DFT results

According to r²SCAN, Pd8Cu2Ge (space group C2/m, #12) has a Ge NQCC (absolute value) of 21.4 MHz and a maximum germanium nuclear quadrupole resonance (NQR) frequency of 3.48 MHz.